compound; space group; case; theory; electronic density of states near the Fermi level (within about 0.2 eV) [states/eV per atom]
orthorhombic Ni5V(100) surface; Cmmm, orthorhombic; 7.0 Å thin film; r²SCAN; 1.111